[DFT (r2SCAN)] ordered SmMg1.5Cd0.5 [R-3m, rhombohedral]: ρ_calc = 5.25 g/cm^3, energy relative to competing phases = 5 meV per atom, density of states at the Fermi level = 0.87 per eV per atom
[r²SCAN+U+rVV10] InCrO3 [R3c, rhombohedral]: ρ_calc = 6.54 g/cm^3, energy relative to competing phases = 38 meV per atom